the study of adsorption in HSE06 (starting from r²SCAN's structures) gives the (100) surface plane of δ′-dititanium nitride an energy of chlorine adsorption with the Heyd–Scuseria–Ernzerhof (HSE06) functional of -2.77 eV.